| Compound | Case | Functional | Remark | E<sub>a</sub> from an intermediate [eV] | Transition-state energy relative to the separated reactants [eV] |
|---|---|---|---|---|---|
| amorphous SiO<sub>2</sub> with 1.4 × 10¹⁴ free OH groups/cm² | etch step (*O)2SiF2 + HF(g) + NH3(g) → (*O)SiF3 + *OH + NH3(g) (HF breaking the Si-O back bond, with NH3 as the proton's relay; once the site has reacted with 1 HF), at the Si that starts bonded to F at 1.58, F at 1.58, O at 1.59 and O at 1.61 Å, whose 1.59 Å bond breaks, 1.45 nm² cell | HSE06-D3(BJ)//r²SCAN+rVV10 with a ωB97M-V cluster correction | r2SCAN+rVV10 missed its lab check on barriers; a barrierless path may exist; one patch of a glass that a learned potential made; one site of one small amorphous model; other bonds change too; the saddle may be that of another motion; the surface is metastable, as it has a lower form | 0.70 | -0.83 |